DFT results

adsorbate-free Ru (0001) facet, surface Ru atom (bonded to 9 Ru, and to O of the adsorbate; 0.1 Å above the adsorbate-free surface's top heavy atom; one of 3 alike) beside adsorbed atomic O, surface coverage 0.99 nm⁻²; RPBE ΔSCF on r2SCAN+rVV10 geometries; core-level Ru 3d5/2 binding energy (from the Fermi level, calibrated to one measured line): 279.97 eV; core-level Ru 3d5/2 binding-energy shift (relative to the substrate's own line): -0.03 eV
clean (110) surface of RuAl, surface Ru atom (bonded to 6 Al and 4 Ru, and to Br of the adsorbate; 0.1 Å above the adsorbate-free surface's top heavy atom; one of 4 alike) beside reacted Br2 (split into 2 × Br (on Ru)), surface coverage 1.00 nm⁻²; r2SCAN ΔSCF on r2SCAN+rVV10 geometries (remark: its lab check passed, but had no case like this; its calibration, in a metal, may not carry over; other products may be lower); core-level Ru 3d5/2 binding energy (from the Fermi level, calibrated to one measured line): 278.74 eV
adsorbate-free Rh (111) facet, Ru atom (bonded to 4 O, and to Rh of the surface) of intact adsorbed RuO4, surface coverage 1.01 nm⁻²; RPBE ΔSCF on r2SCAN+rVV10 geometries (remark: its lab check passed, but had no case like this; partly dissociated, with a bond stretched by over 18%; its calibration, in a metal, may not carry over; at best metastable, as a reacted form is lower; less sure for a transition metal in a compound); core-level Ru 3d5/2 binding energy (from the Fermi level, calibrated to one measured line): 281.59 eV
adsorbate-free W (110) facet, Ru atom (bonded to 6 C, and to 3 W of the surface) of intact adsorbed Ru(EtCp)2, surface coverage 0.88 nm⁻²; r2SCAN ΔSCF on r2SCAN+rVV10 geometries (remark: its lab check passed, but had no case like this; partly dissociated, with a bond stretched by over 18%; its calibration, in a metal, may not carry over; less sure for a transition metal in a compound); core-level Ru 3d5/2 binding energy (from the Fermi level, calibrated to one measured line): 279.76 eV